Sr2Ir2Ga3 (C2/m) was studied in r2SCAN meta-GGA, where its G equals 38.0 GPa, its tensile modulus equals 98.8 GPa, its Poisson coefficient equals 0.30, its ρ_calc equals 8.53 g cm⁻³, its bulk modulus equals 79.3 GPa and its universal anisotropy factor AU equals 1.4.
Fe5SiB2 (I4/mcm) was studied in r2SCAN meta-GGA, where its average Bader volume per Fe atom equals 10.0 Å3, its average Bader volume per Si atom equals 12.6 Å3 and its average Bader volume per B atom equals 8.1 Å3.